Compound; Space group; Theory; Bulk modulus B0 [GPa]
Pd2PtTi; Cmcm, no. 63; SevenNet-0 (machine-learned potential); 178
RhSrP; P-6m2, no. 187; HISS; 95